First-principles data

r2SCAN meta-GGA run on BaCaBi₂O₄I₂ [Amm2, #38], +2% (001) biaxial strain finished: lowest optical phonon frequency at Γ (imaginary shown as negative) = 42.04 cm^-1, one-third of the trace of the high-frequency dielectric tensor = 4.539, long-wavelength index of refraction (isotropic average) = 2.131
r2SCAN meta-GGA run on L10 CoPt [P4/mmm, #123], uniaxial strain ∥ [110]: +2.4% finished: lowest optical phonon frequency at Γ (imaginary shown as negative) = 143.8 cm^-1
BEEF-vdW run on Cu₂SnSb [R3̄m, #166] finished: lowest optical phonon frequency at Γ (imaginary shown as negative) = 81.03 cm^-1
PET-OMAD-S (machine-learned potential) run on V₄C₃O [Cmmm, #65] finished: lowest optical phonon frequency at Γ (imaginary shown as negative) = 214.1 cm^-1
r2SCAN meta-GGA run on TaW3 [P4/mmm] finished: lowest optical phonon frequency at Γ (imaginary shown as negative) = 150.3 cm^-1
PET-OMAD-S+D3(BJ) (machine-learned potential) run on KNaCu₂Se₂ [P3̄m1, #164], -3% (0001) biaxial strain finished: lowest optical phonon frequency at Γ (imaginary shown as negative) = 59.89 cm^-1
HSE06 hybrid DFT run on Ru₂AlSi [Fm3̄m, #225] finished: lowest optical phonon frequency at Γ (imaginary shown as negative) = 219.4 cm^-1
r2SCAN meta-GGA run on HfNiCuSi₂ [I4̄m2, #119] finished: lowest optical phonon frequency at Γ (imaginary shown as negative) = 133.5 cm^-1
HSE06 hybrid DFT run on Ni2Ag2Zn [I4/mmm] finished: lowest optical phonon frequency at Γ (imaginary shown as negative) = 88.79 cm^-1
DFT-LDA run on Tl₂Ga₂Se₃Te [R3m, #160], +2.4% (0001) biaxial strain finished: lowest optical phonon frequency at Γ (imaginary shown as negative) = 19.46 cm^-1
r2SCAN meta-GGA run on NbMnFeSn [F4̄3m, #216] finished: lowest optical phonon frequency at Γ (imaginary shown as negative) = 189.9 cm^-1
DFT (PBEsol) run on CaPdSb₂O₆ [R3, #146], in the unit cell of CaPdBi₂O₆ finished: lowest optical phonon frequency at Γ (imaginary shown as negative) = 89.03 cm^-1
HSE06+D3(BJ) run on Nb₂S [P4/nmm, #129] finished: lowest optical phonon frequency at Γ (imaginary shown as negative) = 75.09 cm^-1
r2SCAN meta-GGA run on In2GaAlAs4 [Amm2] finished: lowest optical phonon frequency at Γ (imaginary shown as negative) = 47.04 cm^-1, Tr(κL)/3 at 300 K = 20.25 W/(m K), average lattice thermal conductivity of the isotopically pure crystal at 300 K = 20.33 W/(m K)
PET-MAD-S 1.6 (machine-learned potential) run on TaNbGe₂Si₂ [Amm2, #38] finished: lowest optical phonon frequency at Γ (imaginary shown as negative) = 134.2 cm^-1
SevenNet-l3i5 (machine-learned potential) run on Ti₆O [P3̄1m, #162] finished: lowest optical phonon frequency at Γ (imaginary shown as negative) = 129.8 cm^-1
DFT (PBEsol) run on WMoPd₄ [P4/mmm, #123] finished: lowest optical phonon frequency at Γ (imaginary shown as negative) = 68.07 cm^-1
r2SCAN meta-GGA run on TlZnRhI₆ [P312, #149] finished: lowest optical phonon frequency at Γ (imaginary shown as negative) = 24.26 cm^-1
PET-OMat-S (machine-learned potential) run on Cs₃NbO₂S₂ [Imm2, #44] finished: lowest optical phonon frequency at Γ (imaginary shown as negative) = 41.85 cm^-1
r²SCAN+rVV10 run on CdSnGe₂O₆ [R3, #146] finished: lowest optical phonon frequency at Γ (imaginary shown as negative) = 86.55 cm^-1
DFT (PBEsol) run on LaLuCu₂O₄ [P3̄m1, #164] finished: lowest optical phonon frequency at Γ (imaginary shown as negative) = 24.31 cm^-1
r2SCAN meta-GGA run on HfZrIn [P4/nmm] finished: lowest optical phonon frequency at Γ (imaginary shown as negative) = 72.35 cm^-1
r2SCAN meta-GGA run on rock-salt cadmium selenide, +2.4% (110) biaxial strain, out-of-plane dimension fixed finished: lowest optical phonon frequency at Γ (imaginary shown as negative) = 49.04 cm^-1
r2SCAN meta-GGA run on Ag2ZnGa2 [P-3m1] finished: lowest optical phonon frequency at Γ (imaginary shown as negative) = 43.09 cm^-1
HSE06 hybrid DFT run on Nb₂VRh [P4/mmm, #123] finished: lowest optical phonon frequency at Γ (imaginary shown as negative) = 78.81 cm^-1
r2SCAN meta-GGA run on LaYCo₂Ge₂Si₄ [Amm2, #38] finished: lowest optical phonon frequency at Γ (imaginary shown as negative) = 97.60 cm^-1
DFT (PBEsol) run on Be₂CdZn₂S₅ [R3m, #160], P = 4 GPa finished: lowest optical phonon frequency at Γ (imaginary shown as negative) = 39.21 cm^-1, one-third of the trace of the high-frequency dielectric tensor = 5.960, long-wavelength index of refraction (isotropic average) = 2.441, optical birefringence (extraordinary minus ordinary) = 0.087
PET-OMat-S (machine-learned potential) run on GaAl2B2N5 [R3m] finished: lowest optical phonon frequency at Γ (imaginary shown as negative) = 116.2 cm^-1
r2SCAN meta-GGA run on Rb₂PbCd₂Se₄ [C2/m, #12] finished: lowest optical phonon frequency at Γ (imaginary shown as negative) = 31.90 cm^-1
DFT (PBEsol) run on AuCu₃O₂ [P2, #3] finished: lowest optical phonon frequency at Γ (imaginary shown as negative) = 24.84 cm^-1
MACE-MPA-0 (machine-learned potential) run on CdAlNO [Pmc2₁, #26] finished: lowest optical phonon frequency at Γ (imaginary shown as negative) = 59.94 cm^-1
r²SCAN+D3(BJ) run on Li₂TiF₆ (lithium hexafluorotitanate) [P3̄1m, #162] finished: lowest optical phonon frequency at Γ (imaginary shown as negative) = 184.4 cm^-1, one-third of the trace of the high-frequency dielectric tensor = 2.476, long-wavelength index of refraction (isotropic average) = 1.574, optical birefringence (extraordinary minus ordinary) = 0.013